First-principles data

When the surface step Al(CH3)2Cl* + CuI* → Al(CH3)2ClI* + Cu* on the aluminum-terminated (001) face of θ-CuAl2 is calculated with harmonic transition-state theory on rev-vdW-DF2 (remark: this method missed its lab check on barriers; only an estimate, as no saddle converged), the log10 of the forward reaction rate per site in s⁻¹ at unit coverages and 200 °C is 4.3, the log10 of the forward reaction rate per site in s⁻¹ at unit coverages and 300 °C is 5.5 and the log10 of the forward reaction rate per site in s⁻¹ at unit coverages and 400 °C is 6.4.